crystal  symmetry  system  method  result
4H-carborundum  -  nitrogen-arsenic pair (N_i–As_Si), 4H polytype, charge +1, spin 1/2, on the quasi-cubic site of Si, about C1 symmetry, nucleus: C with 3 Si at 1.87 to 1.92 Å and 1 As at 1.89 Å, 2.84 Å from the atom with the most spin  HSE06  ¹³C Fermi contact term a 13.4 MHz; dipolar ¹³C hyperfine coupling constant T (A∥ = a_iso + 2T) 3.00 MHz; net spin within the atom's Voronoi cell 0.026 electrons; s-orbital spin population in the atom's PAW sphere 0.002 electrons; net p-electron spin within the atom's projector augmented-wave sphere 0.014 electrons
C  Fd-3m  interstitial N, charge 0, spin 1/2, about C2v symmetry, nucleus: C with 4 C at 1.50 to 1.55 Å, 2.22 Å from the atom with the most spin, mean of 4 alike  DD-PBE0 on HSE06 geometries  ¹³C Fermi contact term a 37.1 MHz; dipolar ¹³C hyperfine coupling constant T (A∥ = a_iso + 2T) 3.72 MHz; net spin within the atom's Voronoi cell 0.031 electrons